Q: What does LAK on r²SCAN geometries give for an In atom (neighbours O at 2.11, 2.21, 2.23, 2.24 and 2.26 Å; nearest metal Zn at 2.96 Å; 1.99 Å from the defect) at an O vacancy holding one H (charge 0; as H on metal; the missing O was bonded to 3 In; nearest metals In at 1.8 Å, In at 2.0 Å, In at 2.2 Å, Zn at 3.1 Å and Zn at 3.3 Å) in underdense amorphous InGaZnO4 of density 4.75 g/cm³ (remark: a learned potential made the glass; it may ionize in a larger cell; this form is never the stable one in HSE06)?
A: The s-like net spin within the atom's PAW radius is 0.051 electrons, the spin-up minus spin-down p occupancy of the atom's PAW sphere is 0.041 electrons and the local d spin magnetization in the PAW sphere is 0.010 electrons.